DFT results

crystal & symmetry & theory & remark & mixing energy relative to BaAuAgGe₂ and BaAuAgSn₂ in the I4̄m2 structure [meV atom⁻¹] \\
\hline
Ba2Au2Ag2Sn3Ge & C2 & PET-OMat-S (machine-learned potential) & doubtful: the cell and its end members may not have kept one structure & -5.348 \\